[r²SCAN] omega-phase Ti, -1.5% uniaxial strain parallel to [0001]: average lateral strain = 0.265 %
[HISS] Ca2SnO4 (space group Pbam, #55), +1.5% (001) biaxial strain: calculated E_gap = 5.48 eV [measured: unstrained Ca2SnO4 (Pbam): band gap = 5.05 eV]
[HSEsol] Hf4ZnSnN2 (space group P-6m2): calculated E_gap = 0.00 eV
[PET-MAD-S 1.6 (machine-learned potential)] Ca2Ga2In (space group Immm, #71): min. optical phonon freq. at Γ (imag. as negative) = 70.99 cm⁻¹